First-principles data

| formula | system | method | C-C distance in the transition state (breaking bond) [Å] | magnitude of the transition state's imaginary frequency (rigid slab) [cm-1] | net Bader charge on the adsorbate in the transition state [e] | zero-point correction to the forward barrier [eV] |
|---|---|---|---|---|---|---|
| surface reaction CHCHCHCCCO_ads → CHCHCHCC_ads + CO_ads over Ru(10-11) | - | rev-vdW-DF2 | 1.74 | 454 | -1.18 | 0.01 |
| CHC* → CH* + C* on Rh(111) | - | rev-vdW-DF2 | 2.29 | 211 | -0.54 | -0.03 |
| surface reaction CHCCH_ads → CHC_ads + CH_ads over Mo(110) | - | rev-vdW-DF2 | 1.96 | 386 | -1.89 | -0.05 |
| the reaction ring-C6* → chain-C6* on Ir(211) | chain-C6: a chain of bare carbon atoms, ring-C6: a ring of bare carbon atoms | rev-vdW-DF2 | 1.89 | 354 | -1.19 | -0.07 |